Calculated properties

perovskite BaTiO₃:Nd,Al (3 Nd_Ba + 3 Al_Ti per 8 f.u.), one special quasirandom structure, stress-free, space group P1, pseudo-cubic axes ordered a ≤ b ≤ c; r²SCAN+rVV10 (remark: not checked against measurements; includes local shifts around the defects); average polar displacement of Ti along a 0.026 Å; mean polar displacement Δ_Ti along b 0.006 Å; average polar displacement of Ti along c 0.036 Å
perovskite CaTiO3 with 1 Zn for Ti and 1 O vacancy in 8 formula units, lowest arrangement found, stress-free, space group P1, pseudocubic axes a ≤ b ≤ c; r²SCAN+rVV10 (remark: not checked against measurements; includes local shifts around the defects); average polar displacement of Ti along a 0.006 Å; mean polar displacement Δ_Ti along b 0.049 Å; average polar displacement of Ti along c 0.012 Å